DFT results

Crystal & Case & Functional & q$_{Bader}$(ads) [e] & Adsorption-induced work function shift Δφ [eV] & Maximum harmonic vibrational wavenumber of the adsorbate [cm^-1] \\
\hline
CH$_{2}$ adsorbed on Rh(111) already carrying 3.0 PF$_{3}$ adsorbates per square nanometre & cell cross-section 1.01 nm^2 & rev-vdW-DF2 & -0.23 & -0.18 & 2958 \\